Simulation summary

Compound & Case & Theory & Remark & Result \\
\hline
ionizing electron–Mo(CO)3 collision in the gas phase that yields the Mo(CO)2 cation, a neutral CO fragment and 2 free electrons & - & ωB97M-V//ωB97X-D3(BJ) & not checked against measurements; unsure, as CCSD(T) disagrees & E_th (thermochemical, 0 K) 8.99 eV \\
amorphous In-Ga oxide (In:Ga = 1:5) & O atom (bonded to 3 Ga at 1.80 to 1.98 Å), defect-free, quenched sample 2 & LAK on r2SCAN geometries & such values missed their lab check; a learned potential made the glass & NQCC C_Q for ¹⁷O 4.41 MHz \\
uncovered (111) face of iridium & O atom (in C4CrO4; bonded to C; O-C 1.17 Å) of reacted Cr(CO)6 (split into C4CrO4 (on Ir) and 2 × CO (on Ir)), coverage 0.98 per nm² & r2SCAN on r2SCAN+rVV10 geometries & other products may be lower & net Bader charge of the oxygen atom in the ground state -1.14 e; Bader atomic charge q(O) in the core-hole final state, hole charge counted -0.74 e; number of electrons gained by the adsorbate on core-hole formation from Bader analysis, which overestimates the charge transfer 0.86 \\
the aqueous conversion of [YF5(H2O)]²⁻ (octahedral, singlet) to [YF5(H2O)2]²⁻ (pentagonal bipyramidal, singlet) & balanced by liquid water & r2SCAN-D4/SMD//B3LYP-D4 with no outer waters & not checked against measurements & standard Gibbs energy change at 25 °C 8.4 kJ/mol \\